Simulation summary

Sr3MnN3 (Cmcm) by PBEsol+DMFT -> max. long-lived d moment (PM state) 2.047 μB, largest unscreened (instantaneous) d-shell local moment 2.490 μB
BeTlSbCl6 (P3) by rev-vdW-DF2 -> average electron effective mass 1.69 m_e
SrAg3Ga9 (P-1) by HSE06 hybrid DFT -> DOS within ~0.4 eV of E_F 0.291 states/eV per atom
NbRu3 (I4/mmm) by HSE03 -> DOS within ~0.2 eV of E_F 0.822 states/eV per atom, average Fermi velocity 5.781 10⁵ m/s